| compound | space group | system | method | remark | result |
|---|---|---|---|---|---|
| decomposition of surface-bound MoOCl to surface-bound MoCl and oxygen adatom on Mo(110) | - | - | harmonic transition-state theory on r2SCAN+rVV10//rev-vdW-DF2 | the same calculation in rev-vdW-DF2 missed its lab check on barriers | log10 of the forward rate constant in s⁻¹ at 200 °C 7.1; log10 of the forward rate constant in s⁻¹ at 300 °C 8.1; log10 of the forward rate constant in s⁻¹ at 400 °C 8.7; log₁₀(k_−1/s⁻¹), reverse step, per site with θ = 1 for each reacting adsorbate, T = 300 °C 7.8 |
| gas-phase reaction AlH2(SMe) → AlH + MeSH | - | - | ωB97M-V//PBE0-D3(BJ) | not checked against measurements | enthalpy of reaction at 298 K 217.1 kJ/mol; ΔG (298 K, 1 bar) 177 kJ/mol; ΔG (500 K, 1 bar) 150 kJ/mol; ΔG (700 K, 1 bar) 124 kJ/mol |
| dissociation of adsorbed SiH₂Br₂ into SiHBr₂* and H* on Si-terminated TaSi₂(101̄2) | - | - | r2SCAN+rVV10//rev-vdW-DF2 | not checked against measurements | reaction energy for separately adsorbed reactants and products -0.47 eV |
| Si(100)-(2×1), with one H on each dimer atom | - | C atom (in C5H9O2; bonded to H, O and 2 C) of reacted acetylacetone (enol) (turned into C5H9O2 (with H from the slab, on Si)), coverage 0.85 per nm² | HSE06 ΔSCF on r2SCAN+rVV10 geometries | not checked against measurements; other products may be lower | C 1s core-level shift relative to C bonded to O and 2 C in gas-phase Hacac (heavy-atom neighbors at 1.25, 1.43 and 1.50 Å) -2.06 eV |
| wurtzite GaN with In on 33.3% of the cation sites | - | stress-free, one quasi-random Ga32In16N48 cell | PBEsol | not checked against measurements | a-axis lattice parameter 3.299 Å; cell length c 5.359 Å |
| the reaction Al(C2H5)3I* → Al(C2H5)3* + I* on Al-terminated θ-CuAl2(001) | - | - | harmonic transition-state theory on rev-vdW-DF2 | this method missed its lab check on barriers; only an estimate, as no saddle converged | log10 of the forward rate constant in s⁻¹ at 200 °C 7.7; log10 of the forward rate constant in s⁻¹ at 300 °C 8.5; log10 of the forward rate constant in s⁻¹ at 400 °C 9.1; log₁₀(k_−1/s⁻¹), reverse step, per site with θ = 1 for each reacting adsorbate, T = 300 °C 7.4 |
| an isolated pair of neutral Rh and Re atoms | - | lowest electronic state found, head-on collision, by centre-of-mass energy | scalar-relativistic ωB97M-V | not checked against measurements; lacks spin-orbit coupling, which matters here | turning-point distance for a collision energy of 1 eV 1.822 Å; turning-point distance for a collision energy of 3 eV 1.732 Å; turning-point distance for a collision energy of 10 eV 1.570 Å; turning-point distance for a collision energy of 30 eV 1.392 Å; turning-point distance for a collision energy of 100 eV 1.167 Å |
| gaseous NbCl | - | name: niobium monochloride | ωB97M-V//ωB97X-D3(BJ) | - | spin multiplicity of the lowest electronic state 5 |
| Pca2_1 HfO₂:Y with 6.25% Y on the cation sublattice and 1.56% compensating plus 3.12% uncompensated V_O on the O sublattice | - | zero pressure, one Hf₃₀Y₂O₆₁ SQS | LDA | not checked against measurements; an electronic state is unsure | theoretical E_gap (counting any defect levels) 0.80 eV |
| gas-phase protolysis Pt(MeCp)(CH3)3 + HCl → Pt(CH3)3Cl + MeCpH | - | MeCpH: 1-methylcyclopentadiene | PBE0-D3(BJ)//ωB97X-D3(BJ) | the same calculation in ωB97M-V missed its lab check on activation energies; a lower saddle may exist | enthalpy of the singlet transition state relative to the separated reactants at 298 K 57.3 kJ/mol |
| gas-phase ion-pair formation e⁻ + SnCl4(NCMe) → SnCl3(NCMe)⁺ + Cl⁻ + e⁻ | - | NCMe: acetonitrile | ωB97M-V//ωB97X-D3(BJ) | not checked against measurements | E_th (thermochemical, 0 K) 6.57 eV |
| GaInZnO₄ | No. 160 | sulfur-for-oxygen substitution (SO), ordered configuration, O site (1 Ga, 3 Zn neighbors), charge state q = 0, n_def = 1 × 10²⁰ cm⁻³ | HSE06 (partly with r2SCAN force constants) + T-matrix and Boltzmann transport | the same calculation in r2SCAN missed its lab check; the real, disordered material conducts heat much less well | mean phonon-defect scattering rate τ⁻¹ at 0.5 THz from the force-constant perturbation V_K alone 0.0044 ns⁻¹; mean phonon-defect scattering rate τ⁻¹ at 1 THz from the force-constant perturbation V_K alone 0.082 ns⁻¹; mean phonon-defect scattering rate τ⁻¹ at 1.5 THz from the force-constant perturbation V_K alone 0.62 ns⁻¹; mean phonon-defect scattering rate τ⁻¹ at 2 THz from the force-constant perturbation V_K alone 4.0 ns⁻¹; mean phonon-defect scattering rate τ⁻¹ at 3 THz from the force-constant perturbation V_K alone 46 ns⁻¹; mean phonon-defect scattering rate τ⁻¹ at 4 THz from the force-constant perturbation V_K alone 39 ns⁻¹ |
| BN | F-43m | O on N's site, net spin 1 μB at charge 0 and 0 μB at charge -1 | DD-r2SCAN | one charge is never the lowest (negative U); such values missed their lab check | E_rel (q = 0, from the q = -1 geometry) 2.12 eV; S (q = 0, from the q = -1 geometry) 22; effective vibrational quantum ħΩ at charge 0 along the generalized coordinate Q between charge states 0 and -1 96 meV; E_rel (q = -1, from the q = 0 geometry) 1.19 eV; S (q = -1, from the q = 0 geometry) 11; effective vibrational quantum ħΩ at charge -1 along the generalized coordinate Q between charge states 0 and -1 103 meV |
| O-deficient, N-doped tetragonal ZrO₂ (P42/nmc) with 3.12% N on anion sites and 1.56% compensating vacancies on O sites | - | epitaxially matched to polar-phase (001) at -2% in-plane biaxial strain, oriented to minimize its own energy, Zr₃₂O₆₁N₂ cell | r2SCAN+rVV10 | not checked against measurements | shortest cell edge in the pseudocubic setting 4.963 Å; intermediate pseudo-cubic cell parameter 5.161 Å; longest edge of the pseudocubic cell 5.201 Å |
| amorphous In-Ga oxide (In:Ga = 2:1) | - | O atom (bonded to 3 Ga; to 1 In and 2 Ga without the defect; 3.23 Å from the defect) at interstitial H (charge +1; as a hydroxyl; nearest metals Ga at 2.3 Å, Ga at 2.5 Å, In at 2.7 Å, In at 3.1 Å and In at 3.3 Å) | r2SCAN | not checked against measurements; a learned potential made the glass; includes a lasting rearrangement of the glass; without the cell's charged background, about 0.2 eV higher per unit of positive charge; with the core hole its sign may differ | ΔE_B(O 1s, initial state) with respect to the pristine-film O average -0.07 eV; O 1s binding energy shift without final-state effects, relative to the same atom in the absence of the defect -0.20 eV |
| gaseous ReF5 | - | name: rhenium pentafluoride | PBE0-D3(BJ)//ωB97X-D3(BJ) | not checked against measurements | vertical ionization potential 10.66 eV; adiabatic IP 10.23 eV; EA_v 2.07 eV; EA_ad 3.20 eV; anion VDE 4.04 eV |